1. ScNi4Si2 in P42/mnm: r²SCAN real part of the dielectric constant at a wavelength of 633 nm -5.4, imaginary part of the dielectric constant at a wavelength of 633 nm 17
2. cubic perovskite barium germanate: r²SCAN real part of the dielectric constant at a wavelength of 633 nm 4.5, imaginary part of the dielectric constant at a wavelength of 633 nm 1.2
3. Au₄Ca₃Sb₂ in C2/m: r²SCAN real part of the dielectric constant at a wavelength of 633 nm 12, imaginary part of the dielectric constant at a wavelength of 633 nm 25
4. PdMg₃ in Cmcm: r²SCAN real part of the dielectric constant at a wavelength of 633 nm -22, imaginary part of the dielectric constant at a wavelength of 633 nm 14
5. LaMgRh in Pnma: r²SCAN real part of the dielectric constant at a wavelength of 633 nm 3.8, imaginary part of the dielectric constant at a wavelength of 633 nm 21
6. AuCu₁₂Pt₃ in P4/mmm: r²SCAN real part of the dielectric constant at a wavelength of 633 nm -12, imaginary part of the dielectric constant at a wavelength of 633 nm 18
7. Sn₂IrRuSr in P4/nmm: r²SCAN real part of the dielectric constant at a wavelength of 633 nm -6.9, imaginary part of the dielectric constant at a wavelength of 633 nm 19
8. VZr₂N₂ in C2/m: r²SCAN real part of the dielectric constant at a wavelength of 633 nm 3.4, imaginary part of the dielectric constant at a wavelength of 633 nm 19
9. Ca3ScSn12 in P4/mmm: r²SCAN real part of the dielectric constant at a wavelength of 633 nm -28, imaginary part of the dielectric constant at a wavelength of 633 nm 23
10. τ-boride Ni₂₀Hf₃B₆: r²SCAN real part of the dielectric constant at a wavelength of 633 nm -2.9, imaginary part of the dielectric constant at a wavelength of 633 nm 23
11. Zr₆C₂ON₃ in C2/m: r²SCAN real part of the dielectric constant at a wavelength of 633 nm -12, imaginary part of the dielectric constant at a wavelength of 633 nm 6.0
12. In₅Sb in Amm2: r²SCAN real part of the dielectric constant at a wavelength of 633 nm -32, imaginary part of the dielectric constant at a wavelength of 633 nm 25